Compound  Symmetry  Case  Theory  Remark  Result  lab value
La₂InTe  Cmcm  temperature: 300, mass of: La, mass: 45.0  Boltzmann equation in r²SCAN, with La's mass set to 45  without scattering by electrons; metallic, and in good metals electrons carry most of the heat; the lattice part leaves out scattering by electrons, so may be too high  orientation-averaged phonon thermal conductivity at 300 K from the Boltzmann transport equation using r²SCAN and a modified mass for one element 8.70 W m-1 K-1; phonon thermal conductivity κ_ph in the highest-κ direction at 300 K, from the Boltzmann equation with r2SCAN and a modified mass for one element 11.05 W m-1 K-1; lattice thermal conductivity along the least conductive direction at 300 K (BTE, r2SCAN, one element's atomic mass modified) 4.22 W m-1 K-1; ratio of κ_ph along the most conductive direction to that along the least conductive at 300 K with one element assigned a different mass (Boltzmann transport, r²SCAN meta-GGA) 2.62; isotopically pure average lattice thermal conductivity at 300 K (r2SCAN, BTE, one element's mass changed) 8.91 W m-1 K-1; a-axis lattice thermal conductivity κ_lat at 300 K with mass substitution on one element (r2SCAN, phonon BTE) 10.83 W m-1 K-1  -
CsCl-type CaHg  Pm3̄m  -  HSE06, intrinsic part, bands filled at 300 K  -  spin Hall conductivity (HSE06) 30 ħ/e S/cm; SHC for spin along the spin-current direction (HSE06) 0 ħ/e S/cm  -
Sb₂SeS₂  R3̄m  (0001) slab  r²SCAN+rVV10  -  surface energy per unit area 0.1 J/m2  -
Ni₃O₂(BO₃)  Pbam  -  r²SCAN+U  -  largest local moment 1.72 Bohr magnetons; saturation magnetization 0.43 T; Fermi-level spin polarization magnitude 100 %; ferromagnetic stabilization energy relative to the lowest competing magnetic order -9 meV per magnetic atom  -
Lu6UO12  R-3  -  DFT (r2SCAN)  -  ΔH_f -3.8 eV atom⁻¹  -
TiS  P63/mmc  -  DFT-PBEsol  -  modulus of rigidity 99 GPa; Young modulus 245 GPa  -
4H-Ba₀.₅Sr₀.₅MnO₃  -  -  r²SCAN+U  -  ΔH_f -2.5 eV atom⁻¹  -
LiNiSn₂  R3m  -  DFT (r2SCAN)  -  V/N 20 Å³/atom  -
CsPbPS4  Pnma  -  r²SCAN+rVV10  -  calculated band-gap energy 2.7 eV  -
ordered BeGe₀.₅Si₀.₅P₂  I4̄  (121) slab  DFT (r2SCAN)  -  surface energy per unit area 1.2 J/m2  -
La₁₀Bi₈O₂₇  P1  -  DFT (r2SCAN)  -  hydrostatic piezoelectric coefficient d_h 5.1 pC/N; largest shear piezoelectric strain constant 5.0 pC/N; maximum thickness-shear mode (TSM) coupling k² 0.4 %  -
MnP-type nickel monosilicide  Pnma  (011) slab, non-spin-polarized  DFT (r2SCAN)  -  work function 4.8 eV  NiSi (Pnma): work function = 4.82 eV
Ni₃Cu₅  Cmmm  (010) slab  DFT (r2SCAN)  -  surface energy per unit area 2.0 J/m2  -
InSbS₄  P2/m  -  Boltzmann equation in r²SCAN+rVV10  -  Wigner coherence term as a fraction of the total lattice thermal conductivity at 300 K (r2SCAN, Boltzmann transport) 2.00 %; lattice thermal conductivity anisotropy ratio κ_max/κ_min at 300 K (BTE, r2SCAN) 6.28; lowest principal lattice thermal conductivity at 300 K from the phonon Boltzmann equation with r2SCAN force constants 1.86 W m-1 K-1; r2SCAN BTE mode-averaged phonon linewidth normalized by frequency at 300 K 2.20 %; directionally averaged lattice thermal conductivity κ_L at 300 K from the r2SCAN phonon BTE 7.91 W m-1 K-1  -
Sc₂TcSi₂  P4/mbm  -  isotropic Eliashberg theory in r²SCAN  -  r2SCAN-based isotropic Migdal–Eliashberg critical temperature corrected for spin-orbit interaction where applicable 1.0 K  -
Li₂B₂S₅  C2/c  -  r²SCAN+rVV10  -  modulus of rigidity 44 GPa; Young modulus 106 GPa  -